Formula	Space group	Functional	Result
intermetallic CeMn4Al8	No. 139	r²SCAN	C11 227 GPa; C12 17.8 GPa; C13 28.2 GPa; C33 183 GPa; C44 72.2 GPa; C66 63.0 GPa
intermetallic Sc3Co4Ga2	No. 12	r²SCAN	n(Ga 4p) per atom summed over filled states 2.9; mean energy of the filled gallium 4p states measured from the Fermi level -3.04 eV